{"compound": "Ag2Ga2S3Te", "space_group": "C2", "system": "+0.75% biaxial strain in the (010) plane", "method": "DFT-r2SCAN", "strain energy per atom [meV per atom]": 0.520, "direction-averaged in-plane stress σ_ip (positive for tension) [GPa]": 0.472}
{"compound": "orthorhombic tridymite (silica)", "space_group": "C222_1, No. 20", "system": "under uniaxial strain of +0.8% in the [100] direction", "method": "PET-OMAD-S+D3(BJ) (machine-learned potential)", "strain energy per atom [meV per atom]": 0.141, "uniaxial stress (tension positive) [GPa]": 0.394}
{"compound": "GaIn2N3", "space_group": "P-3m1, No. 164", "system": "under uniaxial strain of -1.5% in the [0001] direction", "method": "GFN1-xTB (tight binding)", "strain energy per atom [meV per atom]": 1.205, "uniaxial stress (tension positive) [GPa]": -2.021}
{"compound": "Au4Sr4As3P", "space_group": "Imm2, No. 44", "system": "(001) plane strained biaxially by -1.5%", "method": "DFT-PBEsol", "strain energy per atom [meV per atom]": 2.710, "direction-averaged in-plane stress σ_ip (positive for tension) [GPa]": -1.200}